monoclinic VMo4 in C2/m by MS-PBEl -> density of states N(E) averaged over approximately EF ± 0.2 eV 0.513 states/eV per atom
CoCu2Al2 in R3m by DFT-r2SCAN -> cell parameter a 2.684 Å, cell parameter along the c axis 30.88 Å